orthorhombic CsCuO (010) on top of trigonal BaMg2As2 (0001), fit 2; r2SCAN+rVV10; work of separation W_sep: 0.684 J/m2; shortest nearest-neighbor distance across the interface: 1.99 Å; interface dipole potential: -3.06 eV
interface between Mo (110) and TiO2-terminated SrTiO3 (001); r2SCAN+rVV10 (remark: this method failed a lab check: a work of adhesion's change between two substrates); work of separation W_sep: 2.17 J/m2; metal–substrate work of adhesion W_a (not exceeding 2σ_metal): 2.17 J/m2; Young's contact angle: 111 °
interface between Sn (100) and tungsten carbide-type TaN (10−10); r2SCAN+rVV10; work of separation W_sep: 0.960 J/m2; metal–substrate work of adhesion W_a (not exceeding 2σ_metal): 0.963 J/m2; Young's contact angle: 51.6 °; equilibrium interface separation d_eq: 2.36 Å
cubic LaRh2 (110) on top of monoclinic NbAs2 (001); r2SCAN+rVV10; work of separation W_sep: 3.47 J/m2; shortest nearest-neighbor distance across the interface: 2.34 Å; work function of the film minus that of the substrate: -1.13 eV
bcc Li (111) on top of trigonal V6C5 (0001); r2SCAN+rVV10; work of separation W_sep: 2.96 J/m2; shortest nearest-neighbor distance across the interface: 2.07 Å; work function of the film minus that of the substrate: -2.62 eV
interface between CuPd (110) and PbWO4 (101); r2SCAN+rVV10 (remark: this method failed a lab check: a work of adhesion's change between two substrates); work of separation W_sep: 0.800 J/m2; metal–substrate work of adhesion W_a (not exceeding 2σ_metal): 0.799 J/m2; Young's contact angle: 126 °
cubic TiN (100) on top of tetragonal Ba2CaWO6 (110); r2SCAN+rVV10 (remark: this method failed a lab check: work of separation); work of separation W_sep: 2.31 J/m2
I41/amd Sn(100) on Pnma NiGe(101); r2SCAN+rVV10; work of separation W_sep: 1.82 J/m2; shortest nearest-neighbor distance across the interface: 2.53 Å; work function of the film minus that of the substrate: -0.645 eV
scheelite-type ZrGeO4 (001) on top of cubic Ca3SnO (100); r2SCAN+rVV10; work of separation W_sep: 1.05 J/m2; shortest nearest-neighbor distance across the interface: 1.78 Å; interface dipole potential: 1.24 eV
trigonal SrZn2P2 (10-11) on top of tetragonal BaTiO3 (100); r2SCAN+rVV10; work of separation W_sep: 1.28 J/m2; shortest nearest-neighbor distance across the interface: 2.29 Å; interface dipole potential: -0.368 eV
rhombohedral NaInS2 (10-14) on top of orthorhombic CoAsS (010); r2SCAN+rVV10; work of separation W_sep: 0.871 J/m2; shortest nearest-neighbor distance across the interface: 2.48 Å; interface dipole potential: -0.888 eV
bcc Li (110) on top of Heusler Co2MnGe (110); r2SCAN+rVV10; work of separation W_sep: 1.92 J/m2; shortest nearest-neighbor distance across the interface: 2.42 Å; work function of the film minus that of the substrate: -1.44 eV
interface between W (110) and Ti-terminated Ti2AlC (0001); r2SCAN+rVV10; work of separation W_sep: 5.85 J/m2; metal–substrate work of adhesion W_a (not exceeding 2σ_metal): 5.85 J/m2; Young's contact angle: 60.3 °; equilibrium interface separation d_eq: 2.34 Å
tetragonal PrSF (001) on top of cubic BAs (110); r2SCAN+rVV10; work of separation W_sep: 0.454 J/m2; shortest nearest-neighbor distance across the interface: 1.95 Å; interface dipole potential: -0.728 eV
P4mm PbTiO3(100) on R3m InSe(0001); r2SCAN+rVV10; work of separation W_sep: 0.346 J/m2; shortest nearest-neighbor distance across the interface: 2.96 Å; interface dipole potential: 0.138 eV
C2/m NbAs2(001) on P63mc ZnO(10-10); r2SCAN+rVV10 (remark: this method failed a lab check: work of separation); work of separation W_sep: 1.89 J/m2
P63/mmc Mg(10-10) on Cmc21 Ge2ON2(010); r2SCAN+rVV10 (remark: this method failed a lab check: work of separation); work of separation W_sep: 2.97 J/m2
orthorhombic BaNb2O6 (010) on top of tetragonal CuGaS2 (110); r2SCAN+rVV10; work of separation W_sep: 0.793 J/m2; shortest nearest-neighbor distance across the interface: 1.90 Å; interface dipole potential: -1.51 eV
monoclinic TiS3 (001) on top of cubic TiCoSb (110); r2SCAN+rVV10; work of separation W_sep: 1.31 J/m2; shortest nearest-neighbor distance across the interface: 2.17 Å; interface dipole potential: 1.10 eV
tetragonal YPO4 (110) on top of tetragonal Ba2ZrO4 (001); r2SCAN+rVV10; work of separation W_sep: 0.760 J/m2; shortest nearest-neighbor distance across the interface: 2.16 Å; interface dipole potential: 2.85 eV
R-3 ZnSnF6(01-12) on Pca21 ZrO2(210); r2SCAN+rVV10; work of separation W_sep: 1.04 J/m2; shortest nearest-neighbor distance across the interface: 1.95 Å; interface dipole potential: 1.72 eV
hexagonal HfB2 (0001) on top of cubic LaRu2 (110), fit 4; r2SCAN+rVV10; work of separation W_sep: 6.01 J/m2; shortest nearest-neighbor distance across the interface: 2.12 Å; work function of the film minus that of the substrate: 2.61 eV
fcc Au (111) on top of loellingite FeAs2 (010); r2SCAN+rVV10 (remark: this method failed a lab check: work of separation); work of separation W_sep: 1.69 J/m2
orthorhombic Ag2GeS3 (010) on top of hexagonal MoSe2 (0001); r2SCAN+rVV10; work of separation W_sep: 0.308 J/m2; shortest nearest-neighbor distance across the interface: 3.24 Å; interface dipole potential: 0.103 eV